Simulation summary

- tetragonal Ta2Co (space group No. 140): DFT (PBEsol) formation energy per atom -0.27 eV atom⁻¹